Relaxed structures from a DFT study of atomic N adsorbed on Rh(111) precovered with 1.9 acac per nm²

They can include metastable forms and reference structures, such as a clean host or a free molecule. Learned potentials proposed many of the starting structures, and made any amorphous part.

A slab (C15H21NO6Rh100), relaxed in rev-vdW-DF2 with the first 50 atoms held:
143
Lattice="13.4753 0 0 -6.7377 11.67 0 0 0 25" pbc="T T F"
Rh 0 1.556 6
Rh 2.695 1.556 6
Rh 5.39 1.556 6
Rh 8.085 1.556 6
Rh 10.78 1.556 6
Rh -1.347 3.89 6
Rh 1.348 3.89 6
Rh 4.043 3.89 6
Rh 6.738 3.89 6
Rh 9.433 3.89 6
Rh -2.695 6.224 6
Rh 0 6.224 6
Rh 2.695 6.224 6
Rh 5.39 6.224 6
Rh 8.085 6.224 6
Rh -4.043 8.558 6
Rh -1.347 8.558 6
Rh 1.348 8.558 6
Rh 4.043 8.558 6
Rh 6.738 8.558 6
Rh -5.39 10.892 6
Rh -2.695 10.892 6
Rh 0 10.892 6
Rh 2.695 10.892 6
Rh 5.39 10.892 6
Rh 1.348 0.778 8.2
Rh 4.043 0.778 8.2
Rh 6.738 0.778 8.2
Rh 9.433 0.778 8.2
Rh 12.128 0.778 8.2
Rh 0 3.112 8.2
Rh 2.695 3.112 8.2
Rh 5.39 3.112 8.2
Rh 8.085 3.112 8.2
Rh 10.78 3.112 8.2
Rh -1.347 5.446 8.2
Rh 1.348 5.446 8.2
Rh 4.043 5.446 8.2
Rh 6.738 5.446 8.2
Rh 9.433 5.446 8.2
Rh -2.695 7.78 8.2
Rh 0 7.78 8.2
Rh 2.695 7.78 8.2
Rh 5.39 7.78 8.2
Rh 8.085 7.78 8.2
Rh -4.043 10.114 8.2
Rh -1.347 10.114 8.2
Rh 1.348 10.114 8.2
Rh 4.043 10.114 8.2
Rh 6.738 10.114 8.2
Rh 4.035 2.344 10.347
Rh 9.447 2.333 10.349
Rh 5.391 4.666 10.347
Rh -0.004 9.323 10.347
Rh 5.386 9.335 10.327
Rh 2.717 0.012 10.421
Rh 5.381 0.019 10.365
Rh 1.353 2.334 10.372
Rh 6.758 2.334 10.363
Rh -1.339 2.356 10.372
Rh 8.085 4.645 10.429
Rh 2.668 4.663 10.368
Rh 10.78 4.658 10.373
Rh -1.327 6.982 10.369
Rh 1.345 7.009 10.378
Rh 4.04 7.013 10.361
Rh 6.732 7.003 10.365
Rh 9.433 6.991 10.355
Rh -5.394 9.343 10.365
Rh -2.696 9.336 10.354
Rh 2.685 9.357 10.441
Rh -6.728 11.666 10.361
Rh 1.333 11.653 10.366
Rh 4.042 11.66 10.363
Rh 0 4.668 10.451
Rh -0.004 1.524 12.515
Rh 8.066 1.53 12.502
Rh 5.423 1.573 12.499
Rh -2.72 6.245 12.506
Rh 2.729 6.231 12.515
Rh 5.396 6.2 12.51
Rh 8.073 6.228 12.54
Rh -4.068 8.546 12.526
Rh -5.339 10.903 12.529
Rh -0.04 10.917 12.498
Rh 10.813 1.541 12.567
Rh -1.361 3.877 12.603
Rh 1.368 3.893 12.6
Rh 4.039 3.93 12.558
Rh 6.726 3.875 12.585
Rh -0.021 6.242 12.607
Rh -1.389 8.535 12.556
Rh 3.998 8.541 12.611
Rh 6.791 8.526 12.62
Rh -2.685 10.888 12.596
Rh 2.648 10.933 12.585
Rh 5.408 10.927 12.596
Rh 2.708 1.571 12.701
Rh 9.434 3.881 12.7
Rh 1.323 8.562 12.703
N 5.395 9.332 13.631
O 5.764 2.759 14.25
O -1.239 10.623 14.241
O 8.908 0.647 14.251
C 9.977 1.504 14.498
C 4.482 3.243 14.492
C -1.019 9.269 14.487
C 3.507 2.118 14.635
C 9.501 2.915 14.633
O 1.511 3.481 14.598
O -1.787 3.942 14.6
O 0.251 6.578 14.606
C 0.442 8.987 14.639
C 2.095 2.313 14.806
C 10.385 4.033 14.805
C 0.972 7.665 14.819
H 0.303 1.163 15.14
H 3.932 1.204 15.075
H 8.497 3.012 15.07
H -3.176 6.159 15.139
H 1.021 9.812 15.078
H 2.853 6.68 15.174
H 5.1 5.171 15.264
H -2.998 8.85 15.264
H 4.551 11.658 15.326
C 4.449 4.327 15.545
C -1.942 8.708 15.545
C 10.909 0.99 15.573
C 1.292 1.314 15.6
C 9.93 5.229 15.6
C 2.23 7.468 15.626
H 1.803 0.345 15.677
H 11.749 1.683 15.707
H 3.422 4.683 15.691
H 8.836 5.279 15.679
H -1.74 7.641 15.695
H 2.821 8.389 15.703
H 10.347 0.928 16.524
H 4.82 3.905 16.498
H -1.758 9.243 16.495
H 1.128 1.725 16.612
H 10.37 5.163 16.611
H 1.943 7.127 16.636

A slab (C15H21NO6Rh100), relaxed in rev-vdW-DF2 with the first 50 atoms held:
143
Lattice="13.4753 0 0 -6.7377 11.67 0 0 0 25" pbc="T T F"
Rh 0 1.556 6
Rh 2.695 1.556 6
Rh 5.39 1.556 6
Rh 8.085 1.556 6
Rh 10.78 1.556 6
Rh -1.347 3.89 6
Rh 1.348 3.89 6
Rh 4.043 3.89 6
Rh 6.738 3.89 6
Rh 9.433 3.89 6
Rh -2.695 6.224 6
Rh 0 6.224 6
Rh 2.695 6.224 6
Rh 5.39 6.224 6
Rh 8.085 6.224 6
Rh -4.043 8.558 6
Rh -1.347 8.558 6
Rh 1.348 8.558 6
Rh 4.043 8.558 6
Rh 6.738 8.558 6
Rh -5.39 10.892 6
Rh -2.695 10.892 6
Rh 0 10.892 6
Rh 2.695 10.892 6
Rh 5.39 10.892 6
Rh 1.348 0.778 8.2
Rh 4.043 0.778 8.2
Rh 6.738 0.778 8.2
Rh 9.433 0.778 8.2
Rh 12.128 0.778 8.2
Rh 0 3.112 8.2
Rh 2.695 3.112 8.2
Rh 5.39 3.112 8.2
Rh 8.085 3.112 8.2
Rh 10.78 3.112 8.2
Rh -1.347 5.446 8.2
Rh 1.348 5.446 8.2
Rh 4.043 5.446 8.2
Rh 6.738 5.446 8.2
Rh 9.433 5.446 8.2
Rh -2.695 7.78 8.2
Rh 0 7.78 8.2
Rh 2.695 7.78 8.2
Rh 5.39 7.78 8.2
Rh 8.085 7.78 8.2
Rh -4.043 10.114 8.2
Rh -1.347 10.114 8.2
Rh 1.348 10.114 8.2
Rh 4.043 10.114 8.2
Rh 6.738 10.114 8.2
Rh 5.387 4.654 10.348
Rh 8.085 4.665 10.348
Rh 5.392 9.343 10.32
Rh 2.703 0.014 10.37
Rh 8.078 -0.001 10.354
Rh 10.787 0.007 10.376
Rh 1.35 2.343 10.366
Rh 4.04 2.321 10.364
Rh 6.758 2.315 10.376
Rh 9.433 2.328 10.368
Rh 12.121 2.324 10.379
Rh -2.688 4.679 10.381
Rh 0.024 4.661 10.382
Rh 2.696 4.672 10.357
Rh -4.034 6.989 10.365
Rh -1.342 6.998 10.371
Rh 1.37 7.028 10.43
Rh 4.047 7.009 10.357
Rh 6.703 6.986 10.4
Rh -2.697 9.325 10.352
Rh -0.019 9.32 10.383
Rh 8.077 9.329 10.359
Rh 2.703 9.356 10.363
Rh -6.706 11.647 10.405
Rh -1.342 11.642 10.41
Rh -0.007 1.568 12.514
Rh 5.411 1.575 12.509
Rh -1.341 3.901 12.517
Rh 4.061 3.87 12.538
Rh 6.748 3.888 12.511
Rh 9.419 3.909 12.507
Rh 0.006 6.214 12.511
Rh 8.055 6.209 12.526
Rh -4.073 8.53 12.54
Rh -2.698 10.95 12.539
Rh 2.676 10.928 12.541
Rh 2.7 1.603 12.576
Rh 10.79 1.567 12.595
Rh -2.718 6.204 12.597
Rh 5.367 6.173 12.606
Rh 2.698 6.306 12.574
Rh 6.774 8.527 12.583
Rh 1.324 8.598 12.601
Rh 4.002 8.572 12.569
Rh -5.329 10.914 12.598
Rh -0.061 10.871 12.559
Rh 5.407 10.956 12.59
Rh 8.084 1.577 12.706
Rh 1.352 3.912 12.709
Rh -1.396 8.531 12.676
N 5.4 9.346 13.599
O 3.92 5.882 14.269
O 0.86 10.096 14.296
O -3.884 10.56 14.254
C 3.698 4.527 14.494
C -3.698 9.207 14.495
C 1.944 10.936 14.513
O 10.456 1.65 14.627
O 2.427 1.845 14.591
O -2.49 6.481 14.626
C -2.245 8.881 14.639
C 8.245 0.691 14.666
C 2.238 4.244 14.655
C 1.704 2.922 14.823
C 9.171 1.771 14.864
C -1.757 7.55 14.851
H 7.257 0.811 15.133
H 1.676 5.057 15.134
H -1.637 9.688 15.073
H -0.15 1.87 15.188
H 9.224 3.897 15.244
H 5.687 4.196 15.247
H 0.046 6.456 15.259
H 7.785 8.934 15.291
H 3.172 9.344 15.31
H 4.543 2.839 15.544
C 4.651 3.932 15.508
C -4.655 8.646 15.524
C 2.912 10.387 15.539
C 0.435 2.705 15.609
H -0.196 3.604 15.638
H 8.894 7.551 15.564
H 3.831 10.986 15.573
C 8.771 2.984 15.666
H 7.682 3.103 15.723
C -0.503 7.326 15.656
H 0.151 8.206 15.656
H 4.426 4.35 16.507
H -4.391 9.059 16.515
H 2.426 10.419 16.532
H 0.712 2.422 16.641
H 9.174 2.861 16.687
H -0.8 7.088 16.693

A slab (C15H21NO6Rh100), relaxed in rev-vdW-DF2 with the first 50 atoms held:
143
Lattice="13.4753 0 0 -6.7377 11.67 0 0 0 25" pbc="T T F"
Rh 0 1.556 6
Rh 2.695 1.556 6
Rh 5.39 1.556 6
Rh 8.085 1.556 6
Rh 10.78 1.556 6
Rh -1.347 3.89 6
Rh 1.348 3.89 6
Rh 4.043 3.89 6
Rh 6.738 3.89 6
Rh 9.433 3.89 6
Rh -2.695 6.224 6
Rh 0 6.224 6
Rh 2.695 6.224 6
Rh 5.39 6.224 6
Rh 8.085 6.224 6
Rh -4.043 8.558 6
Rh -1.347 8.558 6
Rh 1.348 8.558 6
Rh 4.043 8.558 6
Rh 6.738 8.558 6
Rh -5.39 10.892 6
Rh -2.695 10.892 6
Rh 0 10.892 6
Rh 2.695 10.892 6
Rh 5.39 10.892 6
Rh 1.348 0.778 8.2
Rh 4.043 0.778 8.2
Rh 6.738 0.778 8.2
Rh 9.433 0.778 8.2
Rh 12.128 0.778 8.2
Rh 0 3.112 8.2
Rh 2.695 3.112 8.2
Rh 5.39 3.112 8.2
Rh 8.085 3.112 8.2
Rh 10.78 3.112 8.2
Rh -1.347 5.446 8.2
Rh 1.348 5.446 8.2
Rh 4.043 5.446 8.2
Rh 6.738 5.446 8.2
Rh 9.433 5.446 8.2
Rh -2.695 7.78 8.2
Rh 0 7.78 8.2
Rh 2.695 7.78 8.2
Rh 5.39 7.78 8.2
Rh 8.085 7.78 8.2
Rh -4.043 10.114 8.2
Rh -1.347 10.114 8.2
Rh 1.348 10.114 8.2
Rh 4.043 10.114 8.2
Rh 6.738 10.114 8.2
Rh 4.04 2.335 10.336
Rh 1.352 7.005 10.338
Rh 6.739 6.996 10.337
Rh -2.695 9.335 10.325
Rh 5.39 0.015 10.392
Rh 8.093 0.005 10.368
Rh 13.467 0.004 10.369
Rh -1.331 2.326 10.369
Rh 1.348 2.335 10.363
Rh 6.726 2.349 10.39
Rh 9.434 2.35 10.37
Rh 0.021 4.671 10.389
Rh 2.703 4.661 10.404
Rh 5.392 4.678 10.402
Rh 8.084 4.667 10.361
Rh 10.781 4.659 10.369
Rh -4.029 7.008 10.36
Rh -1.335 6.993 10.392
Rh 4.031 6.997 10.403
Rh -0.011 9.345 10.359
Rh 2.697 9.334 10.363
Rh 5.384 9.318 10.391
Rh 8.073 9.329 10.39
Rh -4.045 11.654 10.36
Rh 4.03 11.66 10.37
Rh 8.077 1.556 12.5
Rh 10.781 1.558 12.51
Rh -1.348 3.898 12.502
Rh 4.07 3.886 12.541
Rh -2.669 6.179 12.511
Rh 2.676 6.2 12.543
Rh 5.377 6.254 12.543
Rh -5.445 10.889 12.515
Rh 0.024 10.943 12.511
Rh 5.394 10.891 12.504
Rh -0.02 1.546 12.598
Rh 2.666 1.514 12.557
Rh 5.341 1.566 12.611
Rh 9.445 3.877 12.597
Rh 8.139 6.219 12.558
Rh 0.034 6.263 12.611
Rh -4.083 8.542 12.596
Rh -1.313 8.533 12.597
Rh 6.753 8.508 12.606
Rh 1.323 8.611 12.56
Rh -2.693 10.937 12.595
Rh 2.697 10.915 12.598
Rh 1.345 3.835 12.677
Rh 6.782 3.918 12.673
Rh 3.995 8.585 12.676
N -2.695 9.338 13.621
O 4.327 2.736 14.304
O 1.534 6.55 14.299
O 6.25 7.052 14.305
C 3.063 2.195 14.512
C 7.349 6.226 14.511
C 1.704 7.916 14.509
O 0.114 1.815 14.631
O 9.145 3.851 14.632
O 2.871 10.655 14.627
C 2.032 3.274 14.655
C 6.927 4.794 14.652
C 3.156 8.261 14.651
C 0.637 2.998 14.861
C 7.859 3.721 14.864
C 3.626 9.603 14.855
H 2.405 4.211 15.092
H 5.928 4.651 15.088
H 3.777 7.465 15.088
H 3.83 0.326 15.286
H 7.967 1.605 15.263
H -1.256 3.954 15.255
H 8.589 7.819 15.287
H -0.294 8.197 15.288
H 5.405 10.754 15.259
C 3.061 1.074 15.53
C 8.321 6.781 15.531
C 0.741 8.48 15.532
H 2.079 0.586 15.569
H 6.369 2.349 15.643
C -0.224 3.955 15.644
H 0.181 4.974 15.637
H 9.233 6.171 15.57
H 5.559 8.997 15.637
H 0.817 9.574 15.574
C 4.883 9.861 15.644
C 7.455 2.502 15.65
H 3.288 1.497 16.527
H 7.84 6.768 16.527
H 0.993 8.066 16.526
H 7.795 2.646 16.692
H -0.269 3.589 16.686
H 4.587 10.082 16.686
